Simulation summary

| Formula | Space group | Case | Method | ΔE vs. the undeformed cell [meV per atom] | Applied uniaxial stress (σ > 0 for tension) [GPa] |
|---|---|---|---|---|---|
| TiZrBa2O6 | P4/mmm | +3% axial strain in the [110] direction | PET-OMat-S+D3(BJ) (machine-learned potential) | 9.368 | 7.118 |